r²SCAN gives Nd1 Pt1 Sn1 (Pnma) a number of electrons in occupied 5d states per Nd atom of 2.1, an occupied Nd 5d band centre relative to E_F of -2.46 eV, a number of electrons in occupied 5d states per Pt atom of 9.0, an occupied Pt 5d band centre relative to E_F of -3.38 eV, a number of electrons in occupied 5s states per Sn atom of 1.4 and an occupied Sn 5s band centre relative to E_F of -7.80 eV. r²SCAN gives BaPr2Ti3O10 (Cmcm) an average electron effective mass of 0.70 mₑ.